| formula | space group | method | result |
|---|---|---|---|
| PbGa2Al3TaO11 | P6_3mc | DFT (r2SCAN) | crystal density 6.86 g/cm^3; ΔE vs. competing phases 13 meV atom⁻¹; cohesive energy 5.97 eV per atom |
| RhIr4 | I4/m | DFT (r2SCAN) | crystal density 20.55 g/cm^3; ΔE vs. competing phases 3 meV atom⁻¹; cohesive energy 6.78 eV per atom; D(EF) 0.99 per eV per atom |